Computed values

WC gives substitutional W on the Ta site (next to 3 Ag, 3 Cu and 6 Ta) in Ag1 Cu3 Ta2 (P3m1) (25% W doping) a density of states within about 0.4 eV of the Fermi level of 0.562 states/eV per atom.

r2SCAN+rVV10 predicts that Br substituting for Te in SnSiTe (P4/nmm) (1 in 8) has a density of states within about 0.4 eV of the Fermi level of 0.356 states/eV per atom.

vdW-DF-cx predicts that MgNSe3 (R-3) has a density of states within about 0.4 eV of the Fermi level of 0.173 states/eV per atom.

PBEsol predicts that MoSi2 (Fmmm) (under +0.75% of biaxial strain in the (110) plane) has a density of states within about 0.4 eV of the Fermi level of 0.135 states/eV per atom.

vdW-DF2 gives Cd substituting for In in AuInTe2 (P3m1) (1 in 9) a density of states within about 0.4 eV of the Fermi level of 0.192 states/eV per atom.

r²SCAN predicts that substitutional Ta on the Mo site (next to 8 Mo) in Mo3 Re1 (P4/mmm) (16.7% Ta doping) has a density of states within about 0.4 eV of the Fermi level of 0.651 states/eV per atom.

PBEsol gives P substituting for Ge (site 1 of 7) in PbGe7 (P3m1) (1 in 28) a density of states within about 0.4 eV of the Fermi level of 0.206 states/eV per atom.

r²SCAN predicts that Co1 Ni3 Si8 (Pmmm) has a density of states within about 0.4 eV of the Fermi level of 0.157 states/eV per atom.

PBE gives C substituting for P in Ir2P (Fm-3m) (1 in 8) a density of states within about 0.4 eV of the Fermi level of 0.367 states/eV per atom.

r²SCAN predicts that substitutional Zr on the Hf site (3-fold site) in C5 Hf8 (R-3m) (12.5% Zr doping) has a density of states within about 0.4 eV of the Fermi level of 0.387 states/eV per atom.

PBEsol predicts that Hf2 N3 Ti1 (R32) has a density of states within about 0.4 eV of the Fermi level of 0.671 states/eV per atom and an energy of mixing from TiN and HfN in the P-6m2 structure of 9.224 meV/atom.

r²SCAN gives C1 N1 Nb1 Ta1 (P3m1) a density of states within about 0.4 eV of the Fermi level of 0.485 states/eV per atom.

GFN1-xTB (tight binding) gives a neutral Si vacancy (next to 2 C) in C1 Ge3 Si4 (Amm2) (32-atom supercell) a density of states within about 0.4 eV of the Fermi level of 0.383 states/eV per atom.

PBEsol gives substitutional N on the S site (next to 3 Co and 1 S) in Co3 Fe1 S8 (R-3) (1 in every 16 substituted) a density of states within about 0.4 eV of the Fermi level of 0.477 states/eV per atom, a spin polarisation near the Fermi level of 42.07 %, a net spin moment of the cell of 4.675 μB and a largest spin moment on one atom of 0.687 μB.

PBE predicts that a neutral Lu-on-Cu antisite in LuCu4Al8 (Immm) (26-atom cell) has a density of states within about 0.4 eV of the Fermi level of 0.379 states/eV per atom.

PBE predicts that a neutral Sr vacancy in Sr2CuO3 (Immm) (30-atom cell) (remark: doubtful: the average over energy may be far from the value at the Fermi level itself, and can even change the other way) has a density of states within about 0.4 eV of the Fermi level of 0.182 states/eV per atom.